With DFT-HSE06, we obtain for orthorhombic Ga2In2P3As [Cmm2, no. 35] a calculated Eg of 1.50 eV.
With GW (G0W0@HSE06), we obtain for BaSrZnBi2 [Cmc21] a calculated Eg of 0.52 eV.